{"compound": "a free-standing (101) film of 8 cation layers cut from tetragonal (P42/nmc) ZrO2", "system": "indexed on a 3.6 × 3.6 × 5.2 Å cell, with 4 × (O replaced by 2 F) on each face per 45 Å² cell", "method": "r2SCAN+rVV10", "remark": "not checked against measurements; it may have no barrier to the lower form; only metastable", "average bond length in cation layer 7 from the surface with the higher vacuum level [angstrom]": 2.136, "average bond length in cation layer 8 from the surface with the higher vacuum level [angstrom]": 2.092}